Simulation summary

Compound & Symmetry & System & Theory & Remark & Result \\
\hline
α-Al2O3 & R-3c & Zn on Al's site next to interstitial Cu, charge 0 & DFT-r2SCAN & such values missed their lab check, which had only other elements & initial-state shift in Al 2p core-electron binding energy (ΔCEBE) from its perfect-crystal value, for a single atom 0.2 Å from the defect center -0.08 eV; initial-state shift in Al 2p core-electron binding energy (ΔCEBE) from its perfect-crystal value, for a single atom 4.7 Å from the defect center 0.29 eV \\
wurtzite AlN & P63mc & Si on Al's site next to Si on Al's site, charge 0 & DFT-r2SCAN & such values missed their lab check, which had only other elements & initial-state contribution to the Al 2p XPS binding-energy shift from the pristine crystal, averaged over 2 atoms 2.9 Å from the defect centre -0.15 eV; initial-state shift in Al 2p core-electron binding energy (ΔCEBE) from its perfect-crystal value, for a single atom 3.6 Å from the defect center 0.23 eV; initial-state contribution to the Al 2p XPS binding-energy shift from the pristine crystal, averaged over 2 atoms 3.7 Å from the defect centre -0.20 eV; initial-state contribution to the Al 2p XPS binding-energy shift from the pristine crystal, averaged over 2 atoms 4.2 Å from the defect centre 0.14 eV; initial-state shift in Al 2p core-electron binding energy (ΔCEBE) from its perfect-crystal value, for a single atom 4.4 Å from the defect center 0.22 eV; initial-state shift in Al 2p core-electron binding energy (ΔCEBE) from its perfect-crystal value, for a single atom 6.1 Å from the defect center -0.34 eV \\